Calculations on O3 on a GaN(0001) slab with 75% as many Cl as top Ga atoms (coverage 0.95 per nm², reacted: 2 of its O on 1 Ga, Cl came loose from the slab, and in the surface 4 Ga-Cl bonds opened and 2 Ga-Cl bonds formed) with r2SCAN+rVV10 (remark: not checked against measurements; the slab has an unscreened polarization field; other products may be lower) yield a reactive adsorption energy from the gas (negative if exothermic) of -0.57 eV.

Calculations on O3 on clean Ge(111)-(2×2) with adatoms and rest atoms (coverage 0.60 per nm², reacted: split into O2 (on Ge) and O (on Ge), 1 O-O bond opened) with r2SCAN+rVV10 (remark: this method missed its lab check; other products may be lower) yield a reactive adsorption energy from the gas (negative if exothermic) of -6.47 eV.

Calculations on NF3 adsorbed on the clean GaAs(110) surface (coverage 0.74 per nm², reacted: split into NF (on As and Ga) and 2 × F (on Ga), 2 F-N bonds opened) with HSE06-D3//r2SCAN+rVV10 (remark: the same calculation in r2SCAN+rVV10 missed its lab check; other products may be lower) yield a reactive adsorption energy from the gas (negative if exothermic) of -3.56 eV.

With vdW-DF2, we obtain for hexafluorobutadiene adsorbed on bare Al(111) (coverage 0.91 per nm², reacted: split into 2 × F (on Al) and C4F4 (on Al), 2 C-F bonds opened) (remark: the same calculation in r2SCAN+rVV10 missed its lab check; the product may have another structure in this method; other products may be lower) a reactive adsorption energy from the gas (negative if exothermic) of -5.83 eV.

Calculations on SiH3(NiPr2)/hydroxylated wz-ZnO(0001) with a bridging OH coverage of 5.6 nm⁻² (coverage 0.92 per nm², reacted: split into SiC6H16N (on O) and H (on Zn), 1 Si-H bond opened) with HSE06-D3//r2SCAN+rVV10 (remark: not checked against measurements; the slab has an unscreened polarization field; other products may be lower) yield a reactive adsorption energy from the gas (negative if exothermic) of -2.27 eV.

Calculations on atomic N adsorbed on α-quartz SiO2(0001) with 9.7 F per nm² (coverage 0.70 per nm², reacted: NO (with O from the surface, on Si)) with RPBE-D3//r2SCAN+rVV10 (remark: not checked against measurements; other products may be lower) yield a reactive adsorption energy from the gas (negative if exothermic) of -0.90 eV.

Calculations on adsorbed NbCl5 on a bare monoclinic HfO2 (-111) surface (coverage 0.76 per nm², reacted: split into NbCl4 (on Hf and O) and Cl (on Hf), 1 Nb-Cl bond opened) with ωB97M-V//r2SCAN+rVV10 (remark: not checked against measurements; other products may be lower) yield a reactive adsorption energy from the gas (negative if exothermic) of -3.97 eV.

With r2SCAN+rVV10, we obtain for ZnEt2 adsorbed on fluorinated rutile SnO2(110), with 4.7 terminal F and 4.7 bridging F per nm² (coverage 0.78 per nm², reacted: its Zn on 2 F and 1 O, rearranged, and in the adsorbate 2 Zn-C bonds opened and 1 Zn-H and 1 C-C bonds formed) (remark: not checked against measurements; electrons probably enter the slab's conduction band, so it's sensitive to the cell and method; depends on the slab's thickness; other products may be lower) a reactive adsorption energy from the gas (negative if exothermic) of -2.58 eV.

With r2SCAN+rVV10, we obtain for SiMe3(OMe) adsorbed on bare monoclinic ZrO2(-111) (coverage 0.75 per nm², reacted: split into SiC3H9 (on O) and CH3O (on Zr), 1 Si-O bond opened) (remark: not checked against measurements; other products may be lower) a reactive adsorption energy from the gas (negative if exothermic) of -2.27 eV.

Calculations on EtSH adsorbed on bare anatase TiO2(001) (coverage 0.78 per nm², reacted: split into C2H5S (on Ti) and H (on O), 1 S-H bond opened) with ωB97M-V//r2SCAN+rVV10 (remark: not checked against measurements; the real surface's reconstruction is left out; the surface is metastable, as it has a lower form; other products may be lower) yield a reactive adsorption energy from the gas (negative if exothermic) of -1.71 eV.

With rev-vdW-DF2//r2SCAN+rVV10, we obtain for CoCp(CO)2 adsorbed on a free monolayer of MoS2, with one top S in 16 missing (coverage 0.72 per nm², reacted: split into CoC6H5O (unbound) and CO (on Mo), 1 Co-C bond opened and 1 Co-O bond formed) (remark: not checked against measurements; other products may be lower) a reactive adsorption energy from the gas (negative if exothermic) of -0.77 eV.

With rev-vdW-DF2, we obtain for SiHCl3 adsorbed on the bare (111) facet of Pd (coverage 0.95 per nm², reacted: split into SiCl3 (on Pd) and H (on Pd), 1 Si-H bond opened) (remark: the same calculation in r2SCAN+rVV10 missed its lab check; other products may be lower) a reactive adsorption energy from the gas (negative if exothermic) of -2.22 eV.